Formula; Case; Theory; Remark; Nitrogen-14 hyperfine interaction tensor eigenvalue closest to zero [MHz]; ¹⁴N A-tensor eigenvalue of intermediate magnitude [MHz]; A(¹⁴N) principal value (largest in magnitude) [MHz]; Core spin-polarisation contribution to the ¹⁴N Fermi contact term [MHz]
beta-trisilicon tetranitride; Tiᵢ defect, charge 0, spin 1, about Ci symmetry, nucleus: N with 3 Si at 1.73 Å, 3.31 Å from the atom with the most spin, mean of 2 alike; HSE06; this charge is never the stable one; 2.68; 2.70; 3.87; -0.20
wurtzite gallium mononitride; Li_Ga defect, charge +1, spin 3/2, about Cs symmetry, nucleus: N with 3 Ga at 1.95 Å and 1 Li at 2.20 Å, with the most spin, mean of 3 alike; HSE06; "a lower, rearranged state exists; the ground state is unsure"; -3.02; -3.13; 29.9; -11.5